DFT results

When the point defect Mn_Ti in anatase titanium dioxide (charge +1, spin 2, about Cs symmetry, nucleus: Ti with 6 O at 1.91 to 1.99 Å, 3.0 Å from the atom with the most spin) is calculated with r2SCAN on HSE06 geometries (remark: a lower, rearranged state exists; a state with opposed spins is lower; the ground state is unsure), the net spin within the atom's Voronoi cell is 0.009 electrons.
We ran r2SCAN on an O atom (bonded to 4 Zn; 3.84 Å from the defect) at an O vacancy (charge +2; the missing O was bonded to 1 In and 3 Zn; nearest metals Zn at 2.2 Å, Zn at 2.2 Å, In at 2.6 Å, Zn at 2.6 Å and Zn at 3.5 Å) in a-InZnO (In:Zn = 1:3) (remark: not checked against measurements; a learned potential made the glass; without the cell's charged background, about 0.2 eV higher per unit of positive charge; with the core hole its sign may differ) and found that its initial-state O 1s binding energy relative to the average for oxygen in the defect-free film is -0.18 eV and its initial-state O 1s core-level binding energy shift relative to the same atom in the defect-free structure is 0.10 eV.
When an In atom (neighbours O at 2.12, 2.12, 2.15, 2.20, 2.23 and 2.38 Å; nearest metal Ga at 3.07 Å; 2.59 Å from the defect) at interstitial H (charge +1; as a hydroxyl; nearest metals Ga at 2.4 Å, Ga at 2.5 Å, In at 2.6 Å, Ga at 2.9 Å and In at 3.3 Å) in amorphous In-Ga oxide (In:Ga = 1:2) is calculated with HSE06 ΔSCF on r2SCAN geometries (remark: not checked against measurements; a learned potential made the glass; includes a lasting rearrangement of the glass; without the cell's charged background, about 0.2 eV higher per unit of positive charge), the indium 3d core-level binding energy minus its mean value in the film without defects is -0.22 eV.
When a single Zn adatom at an A-type step on Zn(0001) is calculated with transition-state theory on RPBE with r2SCAN+rVV10's prefactor (remark: the same calculation in r2SCAN+rVV10 missed its lab check on barriers; only a scale, as the barrier is under 3 kT), the jump rate per path parallel to the step at its foot, 400 °C is 2.6e+11 s⁻¹.